Computed values

compound	symmetry	functional	me* [m0]	measured
PbNa₂SeBr₂	I4/mmm, no. 139	r2SCAN meta-GGA	0.19	-
In₂Te₃	Cc, no. 9	r²SCAN+rVV10	0.15	In2Te3 (α, cubic, F-43m): electron mass = 0.7 m_e
Ta₂CaNa₂O₇	I4/mmm, no. 139	r2SCAN meta-GGA	0.47	-
Mn₂Sr₂OSe₂F₂	I4/mmm, no. 139	r2SCAN meta-GGA	1.27	-